compound; symmetry; method; result
SrZrSi2O7; C2; DFT-HSE06; calculated smallest direct gap 6.578 eV
VNi5; Cmmm; HISS; density of states within about 0.2 eV of the Fermi level 0.495 states/eV per atom